[PBEsol] TaNb3AsP3 (space group Cm) (remark: doubtful: it relaxed to a cell whose proportions differ from the given one's by over 8%): near-Fermi-level density of states (DOS, window half-width ≈ 0.4 eV) = 0.239 states/eV per atom
[vdW-DF2] Al5As2Sb3 (space group Cm): average electron effective mass = 0.10 m0
[PBEsol] Ta2W3 (space group P4/mmm), (001) face, 8.0 Å thick film: E_vac − E_F = 4.22 eV
[HSE06] In13Bi3 (space group Amm2), neutral Bi monovacancy (next to 2 Bi and 10 In), 32-atom supercell: near-Fermi-level density of states (DOS, window half-width ≈ 0.4 eV) = 0.411 states/eV per atom
[HSE12s] YNiZn3 (space group P21/m): near-Fermi-level density of states (DOS, window half-width ≈ 0.2 eV) = 0.508 states/eV per atom
[r²SCAN] Mo2NiAl9 (space group P1), neutral Al monovacancy (site 1 of 5), 36-atom supercell: mean outward displacement of first-shell atoms from the defect site = -0.093 Å, largest host-atom relaxation distance = 0.726 Å
[HSE06+D3] Sb2SnTe4Se (space group P1): mean atomic volume = 37.4 Å^3/atom
[HSE06] Zr5Ru4Ni (space group P4/mmm), (110) surface, 9.1 Å film: E_vac − E_F = 4.20 eV
[r²SCAN] KInS (space group Cmcm): lattice constant a = 3.954 Å, cell length b = 14.89 Å, unit-cell parameter c = 6.065 Å
[LDA] Si2C (space group I41/amd), (110) face, 6.9 Å thick film: near-Fermi-level density of states (DOS, window half-width ≈ 0.2 eV) = 0.197 states/eV per atom
[r2SCAN+D4] Cu2HgSiSe4 (space group Pmn21), Te at the Hg position, site fraction 1/4 (remark: doubtful: it includes the strain energy of another functional's geometry): ΔE_sub = 1.90 eV
[HISS] ZrTa2 (space group P63/mmc), (10-10) face, 9.6 Å thick film: calculated energy gap = 0.00 eV
[PBE0] BaSrGa4O8 (space group P-31m), neutral O monovacancy (2-fold site), 42-atom supercell: calculated widest gap in the density of states around E_F = 4.468 eV, calculated HOMO-LUMO energy gap ΔE_HL = 4.468 eV
[HSE06] WPt5 (space group Cmmm), (010) face, 5.9 Å thick film: calculated energy gap = 0.00 eV
[PBEsol] SrIrRh2Ga4 (space group R-3m): near-Fermi-level density of states (DOS, window half-width ≈ 0.4 eV) = 0.392 states/eV per atom
[r2SCAN+SOC] CaLaPdAu (space group F-43m), (110) surface, 5.1 Å film: surface formation energy = 0.73 J/m²
[PBEsol] Zr2RhNiCu2In2 (space group P-4m2), neutral Rh monovacancy, 32-atom supercell: near-Fermi-level density of states (DOS, window half-width ≈ 0.4 eV) = 0.566 states/eV per atom
[PBEsol] Ni, (111) face, 8.0 Å thick film: total magnetic moment per atom = 0.65 Bohr magnetons per atom
[PBEsol] C16N8H48BrCl3 (space group P1) (remark: doubtful: the cell isn't fully relaxed): bulk modulus K = 10 GPa
[r2SCAN+SOC] Ca2LaCu4Ga2 (space group C2/m): near-Fermi-level density of states (DOS, window half-width ≈ 0.2 eV) = 0.563 states/eV per atom
[PBEsol] CoCuSn4 (space group P4/mmm), (101) face, 10.8 Å thick film: surface formation energy = 0.68 J/m²
[PBEsol] Mg4Sc5Al (space group P4/mmm): formation energy = -0.12 eV/atom
[PET-MAD-S 1.6 (machine-learned potential)] ZrV3C4 (space group R-3m), (11-20) face, 6.0 Å thick film: surface formation energy = 3.08 J/m²
[MACE-MPA-0 (machine-learned potential)] TiMnCrO6 (space group P312) (remark: not the ground state): mean atomic volume = 10.1 Å^3/atom